Relaxed structures from a DFT study of Ca on Al's site next to Zr on Al's site in Al2O3 (R-3c)

They can include metastable forms, forms that only their symmetry keeps from distorting, and reference structures, such as a clean host or a free molecule. Many lattices were held, and may come from another functional. Learned potentials proposed many of the starting structures, and made any amorphous part.

A supercell with the defect (74 Al, 1 Ca, 114 O and 1 Zr atoms, charge -1, net moment 1 μB), relaxed in HSE06:
190
Lattice="4.7596 10.9917 -4.3321 7.1393 -9.6178 -4.3321 -11.8989 -1.374 -4.3321" pbc="T T T"
Al 0.047 -0.006 -11.081
Al 0.046 -2.767 -10.603
Al -2.385 1.422 -10.603
Al 2.413 1.391 -10.587
O -0.911 -4.146 -9.773
O -3.235 -3.136 -9.802
O 1.695 -2.877 -9.759
O -0.425 -1.235 -9.802
O -3.476 0.247 -9.802
O -0.712 1.282 -9.772
O -3.114 2.904 -9.759
O -0.925 4.127 -9.753
O -3.121 5.393 -9.754
O -3.103 -5.496 -9.728
O 4.046 -1.256 -9.749
O 6.232 -0.001 -9.743
O 1.553 0.059 -9.728
O 4.058 1.27 -9.749
O 1.659 2.861 -9.746
Ca -2.379 -1.375 -9.083
Al -4.76 -5.51 -8.912
Al 0.009 -5.5 -8.909
Al 2.394 -1.369 -8.912
Al 7.146 -1.389 -8.908
Al 4.768 2.75 -8.899
Al -4.769 2.756 -8.912
Al 0 2.756 -8.908
Al -2.404 6.866 -8.905
Al -4.76 -8.254 -8.423
Al -2.382 -4.185 -8.436
Al 2.402 -4.127 -8.438
Al -4.81 0.034 -8.436
Al 0.057 0.028 -8.436
Al 4.77 0.003 -8.423
Al 9.521 0 -8.423
Al -2.384 4.142 -8.438
Al 2.38 4.107 -8.422
Al -4.746 8.25 -8.437
O -3.824 -9.62 -7.589
O -6.416 -8.351 -7.589
O -1.651 -8.358 -7.576
O -4.041 -6.781 -7.569
O 0.732 -6.768 -7.579
O -6.229 -5.509 -7.596
O -1.446 -5.54 -7.579
O 3.311 -5.493 -7.583
O -4.054 -4.27 -7.577
O 0.772 -4.275 -7.584
O 5.492 -4.24 -7.588
O -6.466 -2.653 -7.584
O 7.854 -2.662 -7.637
O 3.127 -2.641 -7.596
O 0.968 -1.378 -7.578
O 5.682 -1.383 -7.589
O 10.439 -1.366 -7.558
O -6.452 -0.099 -7.579
O 3.135 -0.111 -7.569
O 7.878 -0.113 -7.558
O -4.049 1.525 -7.577
O 0.763 1.515 -7.579
O 5.485 1.497 -7.589
O 10.244 1.478 -7.558
O 3.306 2.748 -7.576
O -6.23 2.769 -7.569
O -1.442 2.804 -7.583
O 8.049 2.774 -7.636
O -4.035 4.027 -7.596
O 0.737 4.016 -7.579
O 5.479 4.022 -7.587
O -6.401 5.611 -7.589
O -1.656 5.612 -7.583
O 3.104 5.598 -7.571
O -3.832 6.874 -7.588
O -6.379 8.131 -7.636
O -1.657 8.129 -7.572
O -4.014 9.732 -7.587
O -1.528 -2.846 -7.546
O -4.077 -1.374 -7.545
O -1.53 0.096 -7.545
O 0.914 6.853 -7.546
Al -7.145 -6.858 -6.745
Al -2.388 -6.88 -6.734
Al 2.379 -6.859 -6.736
Al -4.851 -2.795 -6.739
Al 0.089 -2.804 -6.739
Al 4.754 -2.761 -6.745
Al 9.492 -2.785 -6.749
Al -7.141 1.387 -6.734
Al 2.394 1.37 -6.733
Al 7.123 1.416 -6.748
Al -2.374 1.476 -6.738
Al -4.744 5.496 -6.745
Al -0.007 5.489 -6.736
Al 4.757 5.499 -6.734
Al -2.373 9.619 -6.734
Al -4.763 -5.505 -6.26
Al -0.006 -5.515 -6.255
Al 4.764 -5.502 -6.262
Al -7.151 -1.359 -6.256
Al 2.391 -1.374 -6.26
Al 7.102 -1.404 -6.271
Al -9.519 2.711 -6.255
Al -4.763 2.756 -6.26
Al 0.021 2.751 -6.255
Al 4.73 2.766 -6.255
Al -2.375 6.875 -6.262
Al 7.134 6.87 -6.262
Al 2.385 -9.608 -6.247
Zr -2.377 -1.375 -6.245
Al 2.371 6.868 -6.247
O 4.036 -9.733 -5.417
O 1.646 -8.128 -5.414
O 6.405 -8.144 -5.411
O -0.922 -6.881 -5.408
O 3.84 -6.861 -5.424
O -3.109 -5.634 -5.409
O 1.651 -5.619 -5.415
O 6.41 -5.623 -5.417
O -5.558 -4.044 -5.428
O -0.702 -4.038 -5.373
O 4.031 -4.027 -5.422
O -3.432 -2.933 -5.374
O 1.524 -2.794 -5.428
O 6.182 -2.777 -5.427
O -8.069 -2.742 -5.415
O -10.239 -1.483 -5.414
O -5.524 -1.494 -5.373
O -0.5 -1.507 -5.373
O 4.029 -1.492 -5.421
O -7.876 0.117 -5.408
O 1.676 0.123 -5.409
O 6.387 0.115 -5.44
O -3.201 0.319 -5.373
O -10.446 1.347 -5.417
O -5.703 1.388 -5.409
O -0.909 1.41 -5.373
O 3.834 1.378 -5.414
O -7.868 2.629 -5.414
O 1.662 2.64 -5.408
O -3.1 2.715 -5.428
O 6.313 2.688 -5.396
O -5.48 4.234 -5.421
O -0.717 4.237 -5.415
O 4.012 4.252 -5.417
O -3.286 5.503 -5.422
O 1.458 5.488 -5.414
O 6.206 5.504 -5.417
O -0.736 6.754 -5.425
O 4.026 6.77 -5.411
O 6.419 8.35 -5.424
O 1.654 8.36 -5.417
O 3.834 9.616 -5.417
Al 4.746 -8.241 -4.576
Al 2.396 -4.143 -4.573
Al -9.519 -0.008 -4.567
Al 4.754 -0.006 -4.577
Al -2.368 4.144 -4.573
Al 2.375 4.127 -4.567
Al 4.771 8.255 -4.576
Al -2.375 -4.171 -4.547
Al -4.801 0.021 -4.547
Al 0.041 0.027 -4.546
Al 2.369 -6.863 -4.104
Al -4.779 -2.775 -4.077
Al 0.035 -2.753 -4.077
Al 4.746 -2.764 -4.106
Al -7.149 1.381 -4.09
Al -2.392 1.405 -4.077
Al 2.394 1.38 -4.09
Al 0.001 5.482 -4.105
Al 4.753 5.502 -4.091
O 3.104 -5.383 -3.255
O -1.65 -2.864 -3.26
O 3.109 -2.868 -3.251
O -4.033 -1.26 -3.26
O -1.452 0.002 -3.259
O 0.919 4.106 -3.255
O 3.102 5.374 -3.257
O 0.93 -4.127 -3.24
O 0.749 -1.263 -3.213
O -6.221 0.009 -3.24
O 3.294 0.002 -3.247
O -4.039 1.278 -3.213
O 0.741 1.261 -3.239
O -1.648 2.867 -3.239
O 3.108 2.861 -3.244
Al -2.378 -1.374 -2.425
Al 2.392 -1.378 -2.403
Al 0 2.742 -2.402
Al 0.008 -0.009 -1.914
